First-principles data

1. GeSi₂ [P3̄m1, #164], (0001) in-plane biaxial strain of -0.5%: evGW@r²SCAN theoretical minimum direct energy gap 2.161 eV
2. CsLuSTe [R3m, #160], keeping the CsLaSTe lattice: r²SCANh theoretical minimum direct energy gap 2.860 eV